According to DFT (r2SCAN), PmB6 [Pm-3m] has a shear modulus of 115 GPa and an E of 285 GPa. At the DFT (r2SCAN) level, ThSbSe [P4/nmm] shows a shear modulus of 40 GPa and an E of 103 GPa.